Computed values

Ta4Ru [I4/m] | r2SCAN | average volume per atom: 17.0 Å³ per atom
ScZr5P6 [C2/m] | r2SCAN | CIELAB lightness: 66 | colour parameter a*: 0.00 | yellowness (b*): -4 | CIELAB chroma C*: 4
orthorhombic Mn24Fe5 [Fmm2, orthorhombic] | r2SCAN | partial DOS of Mn 3d states at EF per eV and Mn atom: 0.58 | partial DOS of Fe 3d states at EF per eV and Fe atom: 1.01
SrEuI2F2 [P4mm] | r2SCAN+rVV10 | me* (DOS): 0.40 m_e | conduction band effective density of states Nc at room temperature: 6.3e+18 per cm³ | ΔE to next CB (same spin): 0.02 eV | energy distance to the bottom of the conduction band of opposite spin: 0.27 eV | hole density-of-states effective mass: 27 m_e | effective DOS Nv (T = 300 K): 3.6e+21 per cm³
Na2Hg(SO4)2 [C2/c] | r2SCAN | calculated Eg^dir: 3.46 eV | calculated band gap including spin-orbit coupling: 2.99 eV
tetragonal SrZn2SnGe [I4mm, tetragonal] | r2SCAN | bulk resistivity times mean free path along the axis where the product is largest: 40.7 ×10⁻¹⁶ Ω m²
CsCaUBr6 [P-31c] | r2SCAN+U | average volume per atom: 43.9 Å³ per atom
monoclinic Ag2UV2Se6 [C2/m, monoclinic] | r2SCAN shifted to the HSE06 gap | static index of refraction (electronic only): 3.41 | electronic contribution to the dielectric constant: 11.6 | n(589 nm): 2.94 | birefringence in the long-wavelength limit: 0.827 | Δn at 589 nm: 0.181 | energy at which direct absorption first reaches 1 per micrometre: 0.93 eV
orthorhombic RbPtWO6 [Imma, orthorhombic] | r2SCAN | g(EF): 0.29 per eV per atom
CsNi2Se3 [P-3m1] | HSE06 | calculated Eg^dir: 1.23 eV | calculated band gap including spin-orbit coupling: 0.96 eV
Ba3Ir4Si16 [I4/mmm] | r2SCAN | plasma energy: 3.30 eV | root mean square (RMS) electron velocity on the Fermi surface: 3.91 ×10⁵ m/s | product of resistivity and mean free path: 19.2 ×10⁻¹⁶ Ω m² | ωp,min: 2.94 eV | largest intraband plasma frequency: 3.47 eV | product of resistivity and electron mean free path along the most favourable axis: 18.0 ×10⁻¹⁶ Ω m²
hexagonal LiTaO2 [P6_3/mmc, hexagonal] | r2SCAN | average Bader volume of Li: 2.9 Å^3 | average Bader volume of Ta: 11.3 Å^3 | average Bader volume of O: 11.9 Å^3
orthorhombic K2PuCl5 [Pnma, orthorhombic] | r2SCAN+U | fully spin-polarised energy range at the top of the valence band: 1.43 eV | fully spin-polarised energy range at the bottom of the conduction band: 1.63 eV
tetragonal SrLaMo2O8 [I-4, tetragonal] | r2SCAN+U shifted to the HSE06 gap | refractive index at 589 nm (E ⊥ c): 2.12 | refractive index for 589 nm light polarised parallel to the c-axis: 1.96
InGaSn3 [P21/m] | r2SCAN | NN Ga–Sn separation: 2.88 angstrom | shortest Sn–Sn distance: 3.07 angstrom | NN In–Sn separation: 3.16 angstrom
monoclinic Nb2Rh2Pd [C2/m, monoclinic] | r2SCAN | imaginary part of the interband dielectric function at 0.5 eV: 101 | imaginary part of the interband dielectric function at 0.75 eV: 81 | imaginary part of the interband dielectric function at 1 eV: 54 | imaginary part of the interband dielectric function at 1.25 eV: 45 | imaginary part of the interband dielectric function at 1.5 eV: 37 | imaginary part of the interband dielectric function at 2 eV: 32